Formula  Case  Method  Remark  Stable charge state across the 4H-SiC band gap [e]
Si on C's site near the interface of nitrided SiO2 on the polar faces of 4H-SiC  0.4 Å into the 4H-SiC from interface 2, the C face, (000-1), of 4H-SiC against nitrided SiO2, at a site bonded to 1 O + 3 Si  TASK  one site in one model; shallow levels aren't counted  0.00